Computed values

tetragonal O$_6$Pb$_2$SnTi (P4mm) was studied in HSEsol, where its computed E$_g$ (direct) equals 3.407 eV.